Computed values

## α-quartz SiO2, C-C pair (C(Si)–C(Si)), lowest-energy structure taken separately for each charge
HSE06 results
remark: not checked against measurements
relaxation volume ΔV_rel of the +1 charge state, Fermi energy at the valence band edge: -25.8 Å^3
relaxation volume in charge state +1 with the Fermi level at the conduction band minimum: -8.9 Å^3

## wurtzite BeO, Br in an interstitial position (Br(i)), at the energy minimum of the migration path
HSE06 results
remark: a rival form or path lies close; not checked against measurements
relaxation volume ΔV_rel of the +1 charge state, Fermi energy at the valence band edge: 26.1 Å^3
relaxation volume in charge state +1 with the Fermi level at the conduction band minimum: 34.1 Å^3

## alpha-W, Pd-vacancy pair (Pd(W)–V(W)), at the energy minimum of the migration path
r2SCAN results
remark: the same calculation in PBEsol missed its lab check
relaxation volume: -6.8 Å^3

## rhombohedral LaAlO3 (R-3c), interstitial Si, in the lowest form on its migration path
HSE06 results
remark: rough, as the host's stress is far from linear; depends on the cell's size; a rival form or path lies close; not checked against measurements
relaxation volume ΔV_rel of the +4 charge state, Fermi energy at the valence band edge: 27.9 Å^3
relaxation volume in charge state +4 with the Fermi level at the conduction band minimum: 22.1 Å^3